Calculated properties

1. amorphous HfO2 with 6.7 OH per nm², reaction SiMe2(nOct)(NMe2) → SiMe2(nOct)* + NMe2* (SiMe2(nOct)(NMe2) = (dimethylamino)dimethyl(octyl)silane), 2.39 nm² cell, gas at 10 Pa: transition-state theory on rev-vdW-DF2//r2SCAN+rVV10 (remark: this method missed its lab check on sticking probabilities; includes a rearrangement of the surface; one patch of a glass that a learned potential made; other bonds change too; the product can fall back, so it assumes a further step that takes 1 s; with estimated vibrations) log10 of the site-normalized net reaction rate in s⁻¹ at 150 °C, with competing channels neglected -14.1, log10 of the site-normalized net reaction rate in s⁻¹ at 250 °C, with competing channels neglected -13.8, log10 of the site-normalized net reaction rate in s⁻¹ at 350 °C, with competing channels neglected -14.7, log10 of the site-normalized net reaction rate in s⁻¹ at 450 °C, with competing channels neglected -15.3
2. bare Cu(111) surface, reaction Ru(chd)(CO)3 → Ru(chd)(CO)2* + CO* (Ru(chd)(CO)3 = tricarbonyl(1,3-cyclohexadiene)ruthenium), 0.88 nm² periodic slab, gas held at 10 Pa: transition-state theory on rev-vdW-DF2//r2SCAN+rVV10 (remark: this method missed its lab check on sticking probabilities; a lower, reacted state exists; the product can fall back, so it assumes a further step that takes 1 s) log10 of the site-normalized net reaction rate in s⁻¹ at 150 °C, with competing channels neglected -0.5, log10 of the site-normalized net reaction rate in s⁻¹ at 250 °C, with competing channels neglected -3.2, log10 of the site-normalized net reaction rate in s⁻¹ at 350 °C, with competing channels neglected -4.9, log10 of the site-normalized net reaction rate in s⁻¹ at 450 °C, with competing channels neglected -6.2
3. clean (100)-oriented TiN surface, MoCl5 adsorbed on a full inhibitor layer of phenol (bound by phenol → C6H5O* + ½ H2; 5.6 per nm²), simulation cell cross-section 1.78 nm²: transition-state theory on r2SCAN+rVV10 (remark: not checked against measurements; its electronic state is in doubt; the adsorbed precursor is ionized, so this holds only at about one per cell; with estimated vibrations) molecular desorption activation energy from the local Arrhenius slope at 400 °C 1.17 eV, log10 of the prefactor of molecular desorption in s⁻¹ at 400 °C 16.8, base-10 logarithm of the rate constant for desorption of the intact molecule in s⁻¹ at 250 °C 5.6, base-10 logarithm of the rate constant for desorption of the intact molecule in s⁻¹ at 400 °C 8.1, base-10 logarithm of the rate constant for desorption of the intact molecule in s⁻¹ at 550 °C 9.7
4. bare W(110) surface, reaction [C5H7O2]* + WF6 → F* + [C5H7O2]WF5* at a full inhibitor layer of acetylacetone (enol) (bound by Hacac → C5H7O2* + ½ H2; 2.7 per nm²), simulation cell cross-section 1.48 nm²: optB88-vdW//r2SCAN+rVV10 (remark: not checked against measurements) ΔE‡ relative to the separated reactants 0.76 eV, energy of the adsorbed products relative to the separated reactants -0.19 eV
5. bare Ru(0001), triisobutylaluminium adsorbed on a full inhibitor layer of (dimethylamino)trimethylsilane (bound by SiMe3(NMe2) → SiC5H14N* + ½ H2; 1.9 per nm²), less one molecule per cell,, 1.57 nm² cell, gas at 10 Pa: transition-state theory on r2SCAN+rVV10 (remark: not checked against measurements; with estimated vibrations) log10 of the equilibrium fractional coverage by the intact molecule at 250 °C, ignoring reactions 0.0
6. α-cristobalite SiO2(101) surface with 4.9 Cl atoms per nm², reaction RuCp2 → Ru(C5H5)* + C5H5* (opening one of the surface's Si-O bonds; RuCp2 = bis(cyclopentadienyl)ruthenium), 1.63 nm² periodic slab, gas held at 10 Pa: transition-state theory on HSE06-D3(BJ)//r2SCAN+rVV10 (remark: r2SCAN+rVV10 missed its lab check on sticking probabilities; other bonds change too; with estimated vibrations) lg(k/s⁻¹) for the reaction starting from the adsorbed state, 250 °C -45.1
7. amorphous MoO3 surface bearing 4.1 OH groups per square nanometer, a model of the native oxide on Mo metal, bis(ethylcyclopentadienyl)ruthenium adsorbed on a full inhibitor layer of aniline (bound by aniline + OH* → C6H6N* + H2O; 2.7 per nm²), simulation cell cross-section 1.46 nm²: transition-state theory on r2SCAN+rVV10 (remark: not checked against measurements; one patch of a glass that a learned potential made; with estimated vibrations) molecular desorption activation energy from the local Arrhenius slope at 250 °C 0.82 eV, log10 of the prefactor of molecular desorption in s⁻¹ at 250 °C 18.2, base-10 logarithm of the rate constant for desorption of the intact molecule in s⁻¹ at 150 °C 8.4, base-10 logarithm of the rate constant for desorption of the intact molecule in s⁻¹ at 250 °C 10.3, base-10 logarithm of the rate constant for desorption of the intact molecule in s⁻¹ at 350 °C 11.6